When hafnium at the copper position (Hf(Cu)) in chalcopyrite CuGaS2 [No. 122] (1 in 8) is calculated with MS0 (remark: doubtful: the moment doesn't fit the electron count, so bands are partly filled on this k-mesh), the net spin moment of the cell is 1.666 μB and the largest spin moment on one atom is 0.653 μB. When YHfIr2 [P4/mmm] is calculated with GGA-PBEsol, the energy of formation is -0.88 eV per atom. We ran r²SCAN on the CoO6Sb2 (10-11) surface [No. 162] (9.4 Å film) (remark: not the ground state) and found that its net moment is 0.33 μB per atom. When a neutral molybdenum vacancy (V(Mo)) (site 1 of 2) in Mo5NbPt2 [No. 115] (32-atom cell, from the pure elements) is calculated with OFR2 (remark: doubtful: it includes the strain energy of another functional's geometry), the defect formation energy is 1.80 eV. When Co5Ga2Mn [No. 139] is calculated with r²SCAN, the net moment is 1.31 μB per atom. When GaIrLaY [No. 38] is calculated with BEEF-vdW, the density of states within about 0.2 eV of the Fermi level is 0.837 states/eV per atom and the mean Fermi velocity is 3.103 10⁵ m/s. We ran PBEsol+SOC on a neutral indium vacancy (V(In)) (site 2 of 2) in Al3GaIn2P6 [No. 156] (36-atom cell) (remark: doubtful) and found that its net spin moment of the cell is 1.001 μB. When the GaLaPt2 (10-10) surface [No. 194] (15.2 Å film) is calculated with r²SCAN, the surface energy is 1.62 J/m². When MoO5Zr [No. 15] is calculated with HSE (remark: doubtful: it relaxed to a cell whose proportions differ from the given one's by over 8%), the calculated widest gap near the Fermi level is 3.641 eV and the calculated gap between filled and empty levels is 3.641 eV. When the (010) surface of Zr5In [Cmmm] (20.4 Å film) is calculated with r2SCAN+D3(BJ), the density of states within about 0.2 eV of the Fermi level is 1.300 states/eV per atom. We ran r²SCAN on Ge2PdY [No. 63] and found that its lattice constant a is 4.027 Å, its lattice constant b is 18.05 Å, its lattice constant c is 4.264 Å, its density is 7.297 g/cm³, its mean distance to the nearest neighbour is 2.635 Å and its shortest distance between two atoms is 2.415 Å. When the CrMo4V8 (001) surface [No. 12] (9.1 Å film) is calculated with SevenNet-l3i5 (machine-learned potential), the surface energy is 3.12 J/m².